- GaAl4N5 (I4/m, tetragonal), uniaxial strain ∥ [100]: -4.5%, transverse dimensions constant: DD-r2SCANH calculated band-gap energy 5.72 eV
- Ti2CrIr2CuGa2 (P-4m2, tetragonal), uniaxial strain ∥ [100]: +1.5%, transverse dimensions constant: r2SCAN net magnetic moment μ 0.23 μB per atom
- GdVO4 (I41/amd, tetragonal): mTASK largest single-site spin moment (m_max) 6.776 μ_B
- NaNi2In2 (C2/m, monoclinic): r2SCAN bulk modulus B0 59 GPa